DFT results

DFT (r2SCAN) run on C15 NbCo2, hafnium on the niobium site (HfNb), 1 in 8 (remark: doubtful: the cells may be in different spin or electronic states, so their differences needn't come from the stated change) finished: a-axis lattice constant = 6.785 angstrom, average bond length at the dopant site (16 nearest neighbors) = 2.861 angstrom, ΔV/V (per-atom volumes) = 5.267 %
hybrid DFT (HSE06) run on Ba2Sr2HfTiS8 (Amm2, No. 38) finished: avg. distance from Hf to its 6 NNs = 2.481 angstrom
HSE03 run on Sn5Ge6Si5 (P1, No. 1) finished: computed HOMO-LUMO energy gap ΔEHL = 0.190 eV
vdW-DF-cx run on MgLa2Y (100) surface (I-4m2, No. 119), 12.3 Å film finished: electronic density of states near the Fermi level (within about 0.2 eV) = 1.447 states/eV per atom
DFT (r2SCAN) run on ZnMoF6 (11-20) surface (R-3, No. 148), 7.8 Å film finished: net spin moment = 0.2 μB/atom
hybrid DFT (HSE06) run on TaCoCuAl (110) surface (P4mm, No. 99), 4.0 Å film (remark: doubtful: it includes the strain energy of another functional's geometry) finished: specific surface energy = 2.0 J/m2
hybrid DFT (HSE06) run on BaCu2P2 (P4/nmm), (100) surface, 6.3 Å film finished: electronic density of states near the Fermi level (within about 0.2 eV) = 0.403 states/eV per atom
HISS run on Pt4Al5In (Cm) finished: electronic density of states near the Fermi level (within about 0.4 eV) = 0.154 states/eV per atom
DFT (r2SCAN) run on Ag4Cu3Al (R3m, No. 160), indium on the silver site (InAg) (site 1 of 4), 1 in 16 finished: a-axis lattice constant = 2.811 angstrom, unit-cell edge length c = 52.98 angstrom, average bond length at the dopant site (12 nearest neighbors) = 2.845 angstrom, ΔV/V (per-atom volumes) = 0.899 %
hybrid DFT (HSE06) run on Mg2Rh3Si (Cmmm, No. 65) finished: electronic density of states near the Fermi level (within about 0.4 eV) = 0.179 states/eV per atom
DFT (r2SCAN) run on LaNiGe2 (001) surface (Cmcm, No. 63), 8.4 Å film finished: specific surface energy = 1.1 J/m2
vdW-DF-C09 run on VZnGa2, (100)-oriented slab, about 9 Å thick finished: net spin moment = 0.1 μB/atom